DFT results

r²SCAN predicts that MgZnO2 (Pmc21) with In replacing 12.5% of the Mg atoms, i.e. 2.6×10²¹ In atoms per cm³ (chemically ordered alloy, periodic neutral impurities, r2SCAN lattice of the undoped host, spin-orbit coupling neglected) (remark: not checked against measurements) has a number of free electrons per dopant atom of 1.
TASK on r²SCAN geometries gives Se-doped GaAlAs2 (P-4m2, 1.56% of As sites substituted, 3.4×10²⁰ cm⁻³) (chemically ordered alloy, periodic neutral impurities, r2SCAN lattice of the undoped host, spin-orbit coupling neglected) (remark: not checked against measurements) a number of free electrons per dopant atom of 1.
LAK on r²SCAN geometries predicts that zirconium-doped Ga2O3 in the α (R-3c) phase (Zr on 6.25% of Ga sites, 2.6×10²¹ Zr atoms per cm³) (periodic dopants in charge state q = 0, undoped lattice parameters from r2SCAN, w/o SOC) (remark: not checked against measurements; one dopant per cell can't show mixed charge states; dopant states pin the Fermi level, so the carrier count is an estimate) has a number of free electrons per dopant atom of 0.85.
TASK on r²SCAN geometries predicts that Cl-substituted rutile GeO2 (P42/mnm) ([Cl] = 2.2×10²¹ cm⁻³, 3.12% of O sites) (periodic dopants in charge state q = 0, undoped lattice parameters from r2SCAN, w/o SOC) (remark: not checked against measurements) has a number of free electrons per dopant atom of 1.
HSE06 on r²SCAN geometries gives ZnO (P63mc) with Bi on 6.25% of the Zn sites (2.6×10²¹ cm⁻³) (periodic array of neutral dopants, at the undoped r2SCAN lattice, no spin-orbit coupling) (remark: not checked against measurements; one dopant per cell can't show mixed charge states) a number of free electrons per dopant atom of 1.
TASK on r²SCAN geometries predicts that heavily doped GaP (F-43m) with 1.56% substitution of Ga by Si ([Si] = 3.9×10²⁰ cm⁻³) (periodic dopants in charge state q = 0, undoped lattice parameters from r2SCAN, w/o SOC) (remark: not checked against measurements) has a number of free electrons per dopant atom of 1.
HSE06 on r²SCAN geometries predicts that anatase TiO2 (I41/amd) with Ta on 6.25% of the Ti sites (1.8×10²¹ cm⁻³) (periodic array of neutral dopants, at the undoped r2SCAN lattice, no spin-orbit coupling) (remark: not checked against measurements) has a number of free electrons per dopant atom of 1 and a theoretical undoped host band gap of 3.605 eV.
HSE06 on r²SCAN geometries predicts that α-Ga2O3 (R-3c) with Ta on 6.25% of the Ga sites (2.6×10²¹ cm⁻³) (periodic array of neutral dopants, at the undoped r2SCAN lattice, no spin-orbit coupling) (remark: not checked against measurements; one dopant per cell can't show mixed charge states; dopant states pin the Fermi level, so the carrier count is an estimate) has a number of free electrons per dopant atom of 0.09.
HSE06 on r²SCAN geometries predicts that Zn2SnO4 (P4122) with Ce at 3.1×10²¹ cm⁻³ on 12.5% of Zn sites (dopants: neutral and periodic, site neighbors: 4 O, lattice: undoped r2SCAN, SOC: off) (remark: not checked against measurements; one dopant per cell can't show mixed charge states) has a number of free electrons per dopant atom of 1.
HSE06 on r²SCAN geometries predicts that heavily doped AlP (F-43m) with 1.56% substitution of P by Se ([Se] = 3.8×10²⁰ cm⁻³) (periodic dopants in charge state q = 0, undoped lattice parameters from r2SCAN, w/o SOC) (remark: not checked against measurements) has a number of free electrons per dopant atom of 1 and a theoretical undoped host band gap of 2.286 eV.
r²SCAN predicts that hexagonal ZnO (P63mc) with Ge substituting for 2.78% of the Zn atoms (1.2×10²¹ cm⁻³) (neutral dopant in a 3m configuration, repeated periodically, cell clamped at the dopant-free r2SCAN lattice, SO coupling ignored) (remark: not checked against measurements; another form is close in energy, and other methods may prefer it) has a number of free electrons per dopant atom of 2.
r²SCAN gives heavily doped AlP (F-43m) with 3.12% substitution of Al by Si ([Si] = 7.6×10²⁰ cm⁻³) (periodic dopants in charge state q = 0, undoped lattice parameters from r2SCAN, w/o SOC) (remark: not checked against measurements) a number of free electrons per dopant atom of 1.
TASK on r²SCAN geometries gives H-doped anatase TiO2 (I41/amd) with 1.56% of the O sites substituted (9.1×10²⁰ cm⁻³) (periodic dopants in charge state q = 0, undoped lattice parameters from r2SCAN, w/o SOC) (remark: not checked against measurements) a number of free electrons per dopant atom of 1.
TASK on r²SCAN geometries gives hexagonal ZnO (P63mc) with As substituting for 6.25% of the Zn atoms (2.6×10²¹ cm⁻³) (q = 0 dopants in a periodic supercell, undoped-host r2SCAN lattice parameters, site symmetry Cs, scalar-relativistic) (remark: not checked against measurements; one dopant per cell can't show mixed charge states) a number of free electrons per dopant atom of 1.
TASK on r²SCAN geometries gives hexagonal ZnO (P63mc) with As substituting for 2.78% of the Zn atoms (1.2×10²¹ cm⁻³) (q = 0 dopants in a periodic supercell, undoped-host r2SCAN lattice parameters, site symmetry Cs, scalar-relativistic) (remark: not checked against measurements; another form is close in energy, and other methods may prefer it; one dopant per cell can't show mixed charge states) a number of free electrons per dopant atom of 1.
r²SCAN on r²SCAN+rVV10 geometries gives γ-InSe (R3m) doped with Si on 3.12% of the In sites (5.3×10²⁰ cm⁻³) (bulk van der Waals crystal, ordered neutral dopants on the site next to 3 Se and 1 In in the layer's upper half along z, lattice fixed at undoped-host r2SCAN+rVV10 values, 3m site, without spin-orbit coupling) (remark: not checked against measurements; another form is close in energy, and other methods may prefer it) a number of free electrons per dopant atom of 1.
TASK on r²SCAN geometries predicts that Zn2SnO4 (P4122) with Al on 3.12% of the Zn sites (7.7×10²⁰ cm⁻³) (periodic array of neutral dopants, site beside 6 O, at the undoped r2SCAN lattice, no spin-orbit coupling) (remark: not checked against measurements) has a number of free electrons per dopant atom of 1.
LAK on r²SCAN geometries predicts that H-doped MgZnO2 (Pmc2₁) with 1.56% of the O sites replaced by H (6.6×10²⁰ cm⁻³) (ordered alloy, periodic array of neutral dopants, site beside 2 Mg and 2 Zn, at the undoped r2SCAN lattice, site symmetry m, no spin-orbit coupling) (remark: not checked against measurements; another form is close in energy, and other methods may prefer it) has a number of free electrons per dopant atom of 1.
LAK on r²SCAN geometries gives rhombohedral (R3m) InGaZnO4 in which 4% of the Ga is replaced by Nb ([Nb] = 4.9×10²⁰ cm⁻³) (Ga and Zn on separate crystal planes, periodically arranged neutral dopants, cell fixed to the undoped r2SCAN one, site point group m, spin-orbit interaction omitted) (remark: not checked against measurements) a number of free electrons per dopant atom of 2.
TASK on r²SCAN geometries predicts that α-Ga2O3 (R-3c) with Ge on 1.56% of the Ga sites (6.5×10²⁰ cm⁻³) (periodic array of neutral dopants, at the undoped r2SCAN lattice, no spin-orbit coupling) (remark: not checked against measurements) has a number of free electrons per dopant atom of 1.
TASK on r²SCAN geometries predicts that InAlP2 (P-4m2) with Si on 6.25% of the In sites (6.8×10²⁰ cm⁻³) (ordered alloy, periodic array of neutral dopants, at the undoped r2SCAN lattice, no spin-orbit coupling) (remark: not checked against measurements) has a number of free electrons per dopant atom of 1.
TASK on r²SCAN geometries gives ZnTe (F-43m) with Br on 6.25% of the Te sites (1.1×10²¹ cm⁻³) (periodic array of neutral dopants, at the undoped r2SCAN+rVV10 lattice, no spin-orbit coupling) (remark: not checked against measurements) a number of free electrons per dopant atom of 1.
LAK on r²SCAN geometries gives MgZnO2 (Pmc21) with Ce replacing 6.25% of the Mg atoms, i.e. 1.3×10²¹ Ce atoms per cm³ (chemically ordered alloy, periodic neutral impurities, r2SCAN lattice of the undoped host, spin-orbit coupling neglected) (remark: not checked against measurements; one dopant per cell can't show mixed charge states) a number of free electrons per dopant atom of 1.
LAK on r²SCAN geometries gives BP (F-43m) with 6.25% of the B atoms replaced by Ge (2.7×10²¹ cm⁻³) (periodic dopants in charge state q = 0, undoped lattice parameters from r2SCAN, w/o SOC) (remark: not checked against measurements) a number of free electrons per dopant atom of 1.
r²SCAN predicts that cubic SrTiO3 (Pm-3m) doped with Y on 3.7% of the Sr sites (6.2×10²⁰ cm⁻³) (periodic dopants in charge state q = 0, undoped lattice parameters from r2SCAN, w/o SOC) (remark: not checked against measurements; forms that distort the whole host were lower) has a number of free electrons per dopant atom of 1.
r²SCAN gives cubic In2O3 (Ia-3) doped with 1.9×10²¹ cm⁻³ P (6.25% of the In sites) (ordered neutral dopants, site CN = 6 (O neighbors), undoped-host lattice (r2SCAN), site sym. 2, w/o SOC) (remark: not checked against measurements; the host is distorted throughout the cell; one dopant per cell can't show mixed charge states) a number of free electrons per dopant atom of 2.
TASK on r²SCAN geometries gives hexagonal GaN (P63mc) with Hf substituting for 2.78% of the Ga atoms (1.2×10²¹ cm⁻³) (periodic dopants in charge state q = 0, undoped lattice parameters from r2SCAN, w/o SOC) (remark: not checked against measurements) a number of free electrons per dopant atom of 1.
r²SCAN on r²SCAN+rVV10 geometries gives γ-InSe (R3m) doped with Br on 2% of the Se sites (3.4×10²⁰ cm⁻³) (bulk layered crystal, neutral dopants (q = 0) in a periodic array, site coordinated by 3 In in the higher-z half of its layer, cell vectors fixed at the undoped r2SCAN+rVV10 lattice, site symmetry 3m, no spin-orbit interaction) (remark: not checked against measurements; another form is close in energy, and other methods may prefer it) a number of free electrons per dopant atom of 1.
TASK on r²SCAN geometries gives AlAs (F-43m) with 6.25% of the As atoms replaced by Te (1.4×10²¹ cm⁻³) (periodic dopants in charge state q = 0, undoped lattice parameters from r2SCAN, w/o SOC) (remark: not checked against measurements) a number of free electrons per dopant atom of 1.
TASK on r²SCAN geometries gives Sb-doped anatase TiO2 (I41/amd) with 3.12% of the Ti sites substituted (9.1×10²⁰ cm⁻³) (periodic dopants in charge state q = 0, undoped lattice parameters from r2SCAN, w/o SOC) (remark: not checked against measurements) a number of free electrons per dopant atom of 1.